Simulation summary

| compound | space group | functional | remark | directional harmonic mean hole mass ⟨1/mh*⟩⁻¹ [m0] |
|---|---|---|---|---|
| La2AsF2Cl | P4mm | r²SCAN | doubtful | 0.401 |
| HfSi3O8 | Fmm2 | r²SCAN | doubtful | 1.871 |